Calculated properties

Within DFT-r2SCAN, an In atom (bonded to 5 O at 2.06 to 2.20 Å) in amorphous InGaZnO4 (defect-free, quenched sample 5) (remark: such values missed their lab check, which had only other elements; a learned potential made the glass; the sign means little, as η is near 1) is found to have a QCC C_Q for In-115 of -75 MHz and a quadrupolar asymmetry of 1.